rev-vdW-DF2 gives the band of the Si-H stretch of SiH bonded to three Si (2 modes per cell) at the reacting site after the step SnH4(g) → SnH3* + H* (at two bonded surface atoms (bare Si and bare Si)) on otherwise H-passivated (110) surface of Si (cell area 1.3 nm²) (remark: the product may have lower forms) an intensity-weighted average harmonic wavenumber of 2081 cm⁻¹.
DFT (PBEsol) predicts that the band of the in-plane vibration of H bonded to three Mo (mixed with the up-and-down vibration of H bonded to three Mo; the higher in wavenumber of 2 such; one mode per cell) at the reacting site after the step NMe2* → MeN=CH2* + H* (earlier: NMe2 is adsorbed alone) on bare Mo(110) (1.1 nm² cell) (remark: such values missed their lab check in r2SCAN+rVV10; the product may have lower forms) has a harmonic frequency ω of 833 cm⁻¹.
PBEsol at r2SCAN's lattice predicts that Cl on Te's site next to interstitial H in ZnTe (F-43m) (charge 0, C2v symmetry, local vibrational mode: the 3rd highest of 4, a bend or wag of H across its bonds to Zn and Zn) has a harmonic vibrational frequency (64-site supercell, single k-point) of 523 cm⁻¹.
DFT (PBEsol) predicts that the band of the symmetric C-H stretch of CH3 bonded to C (2 modes per cell) at the reacting site before the step O-AlMe(OiPr)* + H2O → O-Al(OH)(OiPr)* + CH4 (earlier: AlMe2(OiPr) monomer binds at O-H and loses Me as CH4) on amorphous InGaZnO4 surface carrying 6.9 × 10¹⁴ OH/cm² (cell area 1.2 nm²) (remark: such values missed their lab check in r2SCAN+rVV10; one small patch, and a learned potential made the glass) has an intensity-weighted average harmonic wavenumber of 2938 cm⁻¹.
r2SCAN+rVV10 predicts that a gain peak (mostly the scissor of CH2 bonded to C and Mo) in the infrared difference spectrum (after less before, reacting groups only, field normal to the surface, 20 cm-1 line width) of the step O-MoCl4* + AlEt3 → O-MoEtCl3* + AlEt2Cl (earlier: MoCl5 binds at O-H and loses Cl as HCl) on Q³ α-cristobalite SiO2(101) surface (4.9 SiOH nm⁻²) (cell area 1.6 nm²) (remark: such values missed their lab check in r2SCAN+rVV10; the product may have lower forms) has a harmonic frequency ω of 1430 cm⁻¹.
RPBE at r2SCAN's lattice gives a Be substitutional on Al adjacent to a C substitutional on N in wurtzite AlN (charge +4, C1 symmetry, local vibrational mode: the 2nd highest of 3, shared by the defect's Be and C) a harmonic vibrational frequency (72-site supercell, single k-point) of 1052 cm⁻¹.
DFT (PBEsol) gives the band of the symmetric Si-O stretch of O bonded to C and Si (the lower in wavenumber of 2 such; one mode per cell) at the reacting site after the step O-H* + SiPh(OMe)3 → O-SiPh(OMe)2* + MeOH on hydroxylated α-Al2O3(0001) surface with 15.3 bridging OH groups per nm² (cell area 1.4 nm²) (remark: such values missed their lab check in r2SCAN+rVV10; the product may have lower forms) a harmonic frequency ω of 658 cm⁻¹.
PBEsol at r2SCAN's lattice predicts that a Ge substitutional on Zr adjacent to an O interstitial in monoclinic ZrO2 (P21/c) (charge 0, at a 4-fold site of O, C1 symmetry, local vibrational mode: the only one, mainly a stretch of O-O) (remark: its lab check passed, but had no case like this; the structure may be metastable in r2SCAN) has a harmonic frequency ω of 934 cm⁻¹.
rev-vdW-DF2 gives the band of the bend of CH bonded to two C and Pt (mixed with the C-C stretch of CH bonded to two C and Pt; the 4th highest in wavenumber of 6 such; one mode per cell) at the reacting site after the step Pt(MeCp)Me3 → C9H15Pt* + H* (Pt(MeCp)Me3 dissociates at a C-H bond of the ring's methyl) on Ir(111) with 0.25 ML of O in fcc hollows, (2×2) (cell area 1.0 nm²) (remark: such values missed their lab check in r2SCAN+rVV10; the product may have lower forms) a harmonic frequency ω of 1011 cm⁻¹.
DFT (PBEsol) predicts that the band of the O-H stretch of OH bonded to Si (one mode per cell) at the reacting site after the step O-H* + HfCl4 → O-HfCl3* + HCl on β-Si3N4(0001) with OH and NH coverages of 6.0 and 6.0 nm⁻² (cell area 1.5 nm²) (remark: such values missed their lab check in r2SCAN+rVV10; the product may have lower forms) has a harmonic frequency ω of 3704 cm⁻¹.
RPBE at r2SCAN's lattice gives an Al substitutional on Zr adjacent to a N substitutional on O in ordered Hf0.5Zr0.5O2 (Pc) (polar orthorhombic phase, Hf and Zr in alternate (001) planes, charge +3, at a 3-fold site of O, C1 symmetry, local vibrational mode: the 2nd highest of 2, an asymmetric O-N-O stretch) (remark: its lab check passed, but had no case like this) a harmonic frequency ω of 904 cm⁻¹.
rev-vdW-DF2 gives the band of the skeletal bend at CH bonded to two C and Ru (mixed with the antisymmetric Ru-C stretch of CH bonded to two C and Ru; one mode per cell) at the reacting site after the step O-H* + Ru(EtCp)(dmpd) → O-Ru(EtCp)* + Hdmpd (dmpd = 2,4-dimethylpentadienyl) on hydroxylated monoclinic HfO2(-111), with 2.3 terminal OH and 2.3 bridging OH per nm² (1.3 nm² cell) (remark: such values missed their lab check in r2SCAN+rVV10; the product may have lower forms) a harmonic frequency ω of 566 cm⁻¹.
RPBE at r2SCAN's lattice gives C on the Si site adjacent to a Sc substitutional on Si in 4H-SiC (4H polytype, charge -1, C1 symmetry, local vibrational mode: the highest of 5, mostly of atoms other than the defect's C, in a phonon gap) (remark: its lab check passed, but had no case like this) a harmonic vibrational frequency (96-site supercell, single k-point) of 717 cm⁻¹.
HSE06 at r2SCAN's lattice predicts that a Fe substitutional on Ga adjacent to Be in an interstitial position in wurtzite GaN (P63mc) (charge +2, Cs symmetry, local vibrational mode: the 2nd highest of 5) has a harmonic frequency ω of 835 cm⁻¹.
rev-vdW-DF2 gives the band of the Mo-O stretch of O bonded to Mo and two Ru (one mode per cell) at the reacting site after the step MoO2Cl2 → MoO2Cl* + Cl* on Ru(0001) + 1/4 ML O (hcp hollows, 2×2) (cell area 1.0 nm²) (remark: such values missed their lab check in r2SCAN+rVV10; the product may have lower forms) a harmonic frequency ω of 520 cm⁻¹.
RPBE at r2SCAN's lattice gives a N substitutional on O in cubic In2O3 (charge +3, C1 symmetry, local vibrational mode: the only one, mainly a stretch of O-N) (remark: its lab check passed, but had no case like this) a harmonic frequency ω of 1304 cm⁻¹.
r2SCAN+rVV10 gives the band of the N-C stretch of CH3 bonded to N (mixed with the N-C stretch of CH2 bonded to C and N; the higher in wavenumber of 2 such; 3 modes per cell) at the reacting site after the step O-H* + Hf(NEtMe)4 → O-Hf(NEtMe)3* + HNEtMe on fully passivated Ge(100)-2×1 with one OH on each dimer atom along one side of the row and one H on each along the other (cell area 1.3 nm²) (remark: the product may have lower forms) an intensity-weighted average harmonic wavenumber of 1150 cm⁻¹.
DFT (PBEsol) gives the band of the symmetric C-H stretch of CH3 bonded to Si (3 modes per cell) at the reacting site after the step SiMe3(NMe2) → SiMe3* + NMe2* on clean Cu(111) (cell area 0.9 nm²) (remark: such values missed their lab check in r2SCAN+rVV10; the product may have lower forms) an intensity-weighted average harmonic wavenumber of 2904 cm⁻¹.
HSE06 at r2SCAN's lattice gives a N substitutional on O adjacent to a S substitutional on O in wurtzite ZnO (P63mc) (charge +2, C1 symmetry, local vibrational mode: the highest of 4, shared by the defect's S and N) (remark: its lab check passed, but had no case like this) a harmonic frequency ω of 816 cm⁻¹.
r2SCAN+rVV10 gives the band of the symmetric C-H stretch of CH3 bonded to Si (3 modes per cell) at the reacting site after the step O-H* + SiMe3(NMe2) → O-SiMe3* + HNMe2 on hydroxylated (0001) surface of hexagonal La2O3 with 10.0 OH groups per square nanometer (cell area 1.2 nm²) (remark: such values missed their lab check in r2SCAN+rVV10; one of several forms of this termination; the product may have lower forms) an intensity-weighted average harmonic wavenumber of 2994 cm⁻¹, a fundamental frequency in the Morse oscillator model of 2865 cm⁻¹ and a harmonic wavenumber after deuteration (H → D) of 2152 cm⁻¹.
rev-vdW-DF2 predicts that the band of the wag of PH2 bonded to Si (one mode per cell) at the reacting site after the step PH3(g) → PH2* + H* (at the two atoms of one dimer (bare Si and bare Si)) on clean Si0.75Ge0.25(001) with the 2×1 reconstruction (cell area 2.4 nm²) (remark: the product may have lower forms) has a harmonic frequency ω of 623 cm⁻¹.